{"compound": "low quartz (SiO2)", "system": "Cr_{Si} center", "method": "HSE06 hybrid DFT", "remark": "less sure for a partly filled d or f shell; a charge may not be stable; the carriers may be the host's own; the host's gap may be too narrow; this method missed its lab check", "(+2/+1) double donor level above the valence band [eV]": 0.00, "(+2/+1) double donor level below the conduction band [eV]": 7.82}
{"compound": "As2Se3", "space_group": "C2/m, No. 12", "system": "Na_{i} center", "method": "HSE06 + a hydrogenic model with r2SCAN's band mass", "remark": "a lower state may be missing; this method missed its lab check", "(+1/0) donor level above the valence band [eV]": 1.02, "(+1/0) donor level below the conduction band [eV]": 0.00}
{"compound": "alpha-GeSe", "space_group": "Pnma", "system": "N on Se's site", "method": "G0W0@r2SCAN + r2SCAN+rVV10 relaxation energies", "remark": "not converged with the cell's size; not checked against measurements", "(0/-1) acceptor level above the valence band [eV]": 0.17}
{"compound": "rutile SnO2", "space_group": "P42/mnm", "system": "W on Sn's site, in its lowest form at each charge", "method": "HSE06 hybrid DFT", "remark": "not checked against measurements", "(+2/+1) double donor level above the valence band [eV]": 2.05, "rate of change with pressure of ET − EV for the (+2/+1) level [meV/GPa]": 0, "∂(E_CBM − ε(+2/+1))/∂P [meV/GPa]": 55}
{"compound": "wurtzite CdS", "space_group": "P63mc", "system": "W on Cd's site", "method": "HSE06 hybrid DFT", "remark": "spin-orbit coupling matters here, and is left out; less sure for a partly filled d or f shell; a charge may not be stable", "(+3/+2) triple donor level above the valence band [eV]": 0.20, "(+3/+2) triple donor level below the conduction band [eV]": 2.03}
{"compound": "O_i defect in amorphous In-Ga-Zn oxide, cation ratio In:Ga:Zn = 3:1:1", "system": "at a site where it rests at charge 0 as a peroxide ion, with O bonded to Zn at 1.96 Å, In at 2.22 Å, In at 2.26 Å, and O bonded to Ga at 2.03 Å, Zn at 2.05 Å, In at 2.59 Å", "method": "HSE06 (relaxed in HSE06)", "remark": "a learned potential made the glass; not checked against measurements, and a related check on crystals missed; one site in one model", "(0/-2) transition level above the valence band [eV]": 1.43}
{"compound": "zinc blende AlP", "system": "Ti_{i} center", "method": "r2SCAN with HSE06 band edges", "remark": "a lower state may be missing; less sure for a partly filled d or f shell; a charge may not be stable; an unsure finite-size correction", "(+4/+3) transition level above the valence band [eV]": 0.14, "(+4/+3) transition level below the conduction band [eV]": 2.14}
{"compound": "rhombohedral Sb2Te3", "system": "Cl_{Te} center, on the 3a site with 6 Sb neighbours at a mean 3.17 Å", "method": "HSE06 + a hydrogenic model with r2SCAN's band mass", "remark": "an unsure finite-size correction; spin-orbit coupling matters here, and is left out; this method missed its lab check", "(+1/0) donor level above the valence band [eV]": 0.43, "(+1/0) donor level below the conduction band [eV]": 0.00}
{"compound": "C-type Sc2O3", "system": "C_{O} center", "method": "r2SCAN with HSE06 band edges", "remark": "the host's gap may be too narrow", "(+2/+1) double donor level above the valence band [eV]": 2.87, "(+2/+1) double donor level below the conduction band [eV]": 2.83, "(-1/-2) double acceptor level above the valence band [eV]": 3.81, "(-1/-2) double acceptor level below the conduction band [eV]": 1.89}
{"compound": "Sn_S in free-standing monolayer 1T-HfS2", "method": "r2SCAN+rVV10", "remark": "depends on the cell's size; a carrier spreads over the cell; the carrier is lower when delocalised; such values missed their lab check", "(0/-1) acceptor level above the valence band [eV]": 1.96, "(0/-1) acceptor level below the conduction band [eV]": -0.33, "(0/-1) transition level referenced to vacuum [eV]": -4.75}
{"compound": "periclase (MgO)", "system": "Ag_{Mg} center, in its lowest form at each charge", "method": "r2SCAN meta-GGA", "remark": "not checked against measurements", "(+1/0) donor level above the valence band [eV]": 1.15, "rate of change with pressure of ET − EV for the (+1/0) level [meV/GPa]": 11, "∂(E_CBM − ε(+1/0))/∂P [meV/GPa]": 50}
{"compound": "vacancy of S beside a vacancy of S across the layer in free-standing monolayer GeS (puckered)", "method": "HSE06 hybrid DFT", "remark": "an unsure charge correction; such values missed their lab check", "(-1/-2) double acceptor level above the valence band [eV]": 2.34, "(-1/-2) double acceptor level below the conduction band [eV]": 0.12, "(-1/-2) transition level referenced to vacuum [eV]": -3.25}
{"compound": "zinc-blende GeSi", "space_group": "F-43m", "system": "Al on Si's site", "method": "r2SCAN with HSE06 band edges + a hydrogenic model with r2SCAN's band mass", "remark": "this method missed its lab check", "(0/-1) acceptor level above the valence band [eV]": 0.03, "(0/-1) acceptor level below the conduction band [eV]": 1.06}
{"compound": "hafnium oxide HfO2", "space_group": "P42/nmc, No. 137", "system": "Na_{Hf} center", "method": "HSE06 hybrid DFT", "remark": "the host's gap may be too narrow", "(-1/-3) transition level above the valence band [eV]": 1.59, "(-1/-3) transition level below the conduction band [eV]": 4.72}
{"compound": "interstitial Ru in amorphous In2O3", "system": "mean over cells' lowest sites", "method": "HSE06 on r2SCAN geometries", "remark": "not checked against measurements; a learned potential made the glass; charge or spin leaves the guest in some cells; an electronic state is unsure; a charge between them is left out, as it didn't stay on the guest", "(+4/0) transition level above the valence band [eV]": 2.00}
{"compound": "Al5Y3O12 garnet", "system": "C_{Y} center", "method": "DD-RSH-CAM", "remark": "the carriers may be the host's own; a charge may not be stable; the host's gap may be too wide; this method missed its lab check", "(-2/-3) triple acceptor level above the valence band [eV]": 7.31, "(-2/-3) triple acceptor level below the conduction band [eV]": 0.78}